According to DFT (PBE), cubic Mo6CuPt (Pm-3, #200) (remark: doubtful: it includes the strain energy of another functional's geometry) has an energy of formation of 0.03 eV/atom.
At the DFT (PBEsol) level, cubic AlFe2Si (Fm-3m, #225) shows an energy of formation of -0.56 eV/atom.
According to DFT (PBEsol), cubic Ba2ZrNbO6 (Fm-3m, #225) has an energy of formation of -3.17 eV/atom.
At the DFT (PBEsol) level, schiavinatoite (BNbO4) shows an energy of formation of -2.67 eV/atom.
At the DFT (PBEsol) level, Mg4Se3Te (Cm) shows an energy of formation of -1.10 eV/atom.
According to DFT (PBEsol), tetragonal In3GaSe4 (I-42m, #121) has an energy of formation of -0.44 eV/atom.
According to r2SCAN meta-GGA, monoclinic FeNi3B4 (Pm, #6) (remark: doubtful: it includes the strain energy of another functional's geometry) has an energy of formation of -0.25 eV/atom.
According to DFT (PBEsol), orthorhombic TiMoN2 (Pmm2, #25) has an energy of formation of -1.30 eV/atom.
At the RPBE level, tetragonal Ca2SbF (P4/mmm, #123) shows an energy of formation of -2.13 eV/atom.
According to SevenNet-0 (machine-learned potential), tetragonal Sr2SnTiO6 (P4/mmm, #123) has an energy of formation of -2.70 eV/atom.
At the DFT (PBEsol) level, rhombohedral Zr4WSi5 (R-3m, #166) shows an energy of formation of -0.51 eV/atom.
At the PW91 level, Pd2Te2SeS (Pm) (remark: doubtful: it includes the strain energy of another functional's geometry) shows an energy of formation of -0.28 eV/atom.
At the DFT-LDA level, orthorhombic Sr2ZrTiO6 (Amm2, #38) (remark: doubtful: it includes the strain energy of another functional's geometry) shows an energy of formation of -3.72 eV/atom.
At the DFT (PBEsol) level, TaCrN2 (P3m1) (spins ferromagnetic) shows an energy of formation of -0.72 eV/atom.
As measured, BaCO3 (witherite, Pnma) has a formation enthalpy of -1219 kJ/mol (298 K). According to DFT-LDA, rhombohedral BaCO3 (R32, #155) has an energy of formation of -2.47 eV/atom.
At the PET-OMat-S (machine-learned potential) level, Cr3Ru3P2 (Pm) shows an energy of formation of -0.07 eV/atom.